At the SevenNet-l3i5 (machine-learned potential) level, ZrMn2P2 (I4/mmm, No. 139) (remark: doubtful: it relaxed to a cell whose proportions differ from the given one's by over 8%) shows a lowest optical phonon at the zone centre (negative if imaginary) of 94.15 cm⁻¹.